According to DFT-PBEsol, diffusion of the Si self-interstitial along the coincidence interface of B20 CoSi(001) with TiN(001) (4:9 heterointerface supercell, azimuthal angle 0°, misfit strain of -2.4% and -2.4% accommodated in TiN) (remark: the same calculation in r2SCAN missed its lab check; an idealized interface; not relaxed in its magnetic state; the defect's lowest form includes an antisite, and might come apart; the interface was relaxed in a higher electronic state) has a migration barrier in the easiest direction minus the bulk's of 0.79 eV and a migration barrier in the easiest direction minus the bulk's, plus the segregation energy of -3.84 eV.
At the RPBE level, diffusion of the interstitial Cu along the (0001) twin boundary in WC-type TaN (remark: not checked against measurements; a path might leave an antisite behind) shows a migration barrier in the easiest direction minus the bulk's of -0.08 eV and a migration barrier in the easiest direction minus the bulk's, plus the segregation energy of -0.12 eV.